crystal; system; method; remark; charge state of lowest formation energy over the whole Ge band gap [e]
normally bonded Ge-Ge pair close to the interface in GeO2-on-Ge(001) model 2; 0.3 Å into the Ge from interface 1, at a site bonded to 3 Ge + 1 O; r²SCAN; "one site in one model; shallow levels aren't counted"; 0.00
interstitial H near the Ge(001)/Al2O3 interface; 4.6 Å into the amorphous Al2O3 from interface 1, the upper (001) face of Ge against Al2O3, bonded to 1 O at charge +1, bonded to 2 Al at charge -1; HISS; "one site in one model; shallow levels aren't counted; includes a wider rearrangement of the stack"; 1